Simulation summary

## adsorbate-free In2O3(111) in the bixbyite structure, surface In atom (bonded to 5 O, and to I of the adsorbate; 0.8 Å below the adsorbate-free surface's top heavy atom) beside reacted SiH2I2 (split into H2ISi (on O) and I (on In)), adsorbed at a surface density of 0.56 × 10¹⁴ per cm²
r2SCAN on r2SCAN+rVV10 geometries results
remark: other products may be lower
Q_Bader of In (ground state): 1.86 e
Bader atomic charge q(In) in the core-hole final state, hole charge counted: 2.25 e